Computed values

InGa3AlSb5 [R3m, no. 160]; r2SCAN; V/N: 30.2 A^3/atom
NbRhCo2Ni2 [Imm2, no. 44]; HISS (remark: doubtful); V/N: 12.8 A^3/atom
HgZn2S2Te [P3m1, no. 156]; Stillinger-Weber (force field); V/N: 24.5 A^3/atom
Sn4Ge3PbSi2 [R3m, no. 160]; PBEsol; V/N: 28.6 A^3/atom